Simulation summary

1. AgAlO4Zn2 (I-42m): DFT (r2SCAN) electron band mass 0.27 m_e